Calculated properties

Tc$_{2}$OsSr$_{2}$NaO$_{9}$ (C2/m)
functional: r2SCAN
magnetic moment: 0.00 μB/atom

TiZrC$_{2}$ (Fd$\bar{3}$m)
functional: r2SCAN
magnetic moment: 0.00 μB/atom